First-principles data

At the hybrid DFT (HSE06) level, a selenium atom occupying an oxygen lattice site in monoclinic HfO2 [P2_1/c, No. 14] (charge +1, spin 1/2, on the O site with 3 Hf at a mean 2.08 Å, about C1 symmetry, nucleus: Hf with 6 O at 2.04 to 2.27 Å and 1 Se at 2.52 Å, 2.52 Å from the atom with the most spin) (remark: this charge is never the stable one; the isotropic part lacks core polarization) shows a principal ¹⁷⁷Hf hyperfine value (smallest in size) of 19.8 MHz, a principal ¹⁷⁷Hf hyperfine value (middle in size) of 20.2 MHz and a principal ¹⁷⁷Hf hyperfine value (largest in size) of 34.7 MHz.
According to hybrid DFT (HSE06), a complex of a tantalum atom occupying a hafnium lattice site and a magnesium atom occupying a hafnium lattice site in Hf1 O4 Zr1 [Pc, No. 7] (polar orthorhombic phase, Hf and Zr in alternate (001) planes, charge 0, spin 1/2, about C1 symmetry, nucleus: Hf with 7 O at 2.02 to 2.27 Å, 2.27 Å from the atom with the most spin) (remark: the isotropic part lacks core polarization) has a principal ¹⁷⁷Hf hyperfine value (smallest in size) of -14.0 MHz, a principal ¹⁷⁷Hf hyperfine value (middle in size) of -14.9 MHz and a principal ¹⁷⁷Hf hyperfine value (largest in size) of -16.9 MHz.